Simulation summary

At the r2SCAN level, FeCo6Pd [#25] shows a net moment of 1.72 μB per atom.
According to TASK, RhCoAl2 [#221] has a net moment of 0.08 μB per atom.